Calculated properties

(100) PtPd8Zn2 surface (C2/m), 6.7 Å thick film
functional: GGA-PBEsol
DOS within ~0.2 eV of E_F: 1.167 states/eV per atom